Computed values

Pb$_2$RbCsSTe$_2$ [Cm, No. 8], shear strain of +5.4% between the [001] and [010] directions; HSE; theoretical smallest direct gap: 1.727 eV
ordered Sr$_{0.5}$Ca$_{0.5}$SO$_4$ [P$\bar{3}$m1, No. 164]; RS-DDH; theoretical smallest direct gap: 9.425 eV
rhombohedral BiBaO$_3$; HSE12s; theoretical smallest direct gap: 2.131 eV
ordered WSe$_{1.5}$Te$_{0.5}$ [P3m1, No. 156], biaxially strained by -1.5% in the (0001) plane; M06-SX; theoretical smallest direct gap: 1.862 eV
CsKNaSb [P-3m1], -4.5% uniaxial strain along [11-20]; DD-r2SCANH; theoretical smallest direct gap: 1.348 eV
AlSiP [P3m1, No. 156]; HSE; theoretical smallest direct gap: 2.709 eV
zinc-blende InP [F-43m], +1% biaxial strain in the (110) plane; r2SCAN0; theoretical smallest direct gap: 2.291 eV; energy relative to the unstrained cell: 2.181 meV/atom; mean in-plane stress, positive in tension: 1.466 GPa [experimental value: unstrained InP (zincblende, F-43m): band gap 1.34 eV (300 K, direct)]
Ga3AsSb2 [Pmm2]; HSE; theoretical smallest direct gap: 0.633 eV
AlGa$_2$N$_2$P [Imm2, No. 44]; r2SCAN+D4; theoretical smallest direct gap: 0.706 eV
ScHBrI [P6$_3$mc, No. 186], at the lattice parameters of YHBrI; HSE06+D3; theoretical smallest direct gap: 3.233 eV
ordered Mg$_{0.6}$Zn$_{0.4}$S [R$\bar{3}$m, No. 166]; r²SCAN; theoretical smallest direct gap: 2.384 eV
InRb$_2$CsI$_6$ [R3, No. 146], at the lattice parameters of CsRb$_2$YI$_6$; GW (G0W0@HSE06); theoretical smallest direct gap: 4.220 eV
ordered Sc$_{0.5}$Al$_{0.5}$N [Pmc2$_1$, No. 26], uniaxial [010] strain of +0.75%; WC; theoretical smallest direct gap: 2.159 eV
ordered Sc$_{0.25}$Ga$_{0.25}$Al$_{0.5}$N [P3m1, No. 156]; MS2; theoretical smallest direct gap: 3.240 eV
AlBN$_2$ [Cm, No. 8]; rev-vdW-DF2; theoretical smallest direct gap: 3.488 eV
Sr$_3$AsBi [Pmmn, No. 59]; HSE; theoretical smallest direct gap: 1.199 eV